We ran r2SCAN+rVV10 on polar orthorhombic (Pca21) ZrO2 with Bi on 12.5% of the cation sites and compensating vacancies on 3.12% of the O sites (stress-free, one quasi-random Zr28Bi4O62 cell) and found that its average Bader charge per Bi atom is 1.97 e, its average Bader charge per Zr atom is 2.68 e and its average Bader charge per O atom is -1.34 e.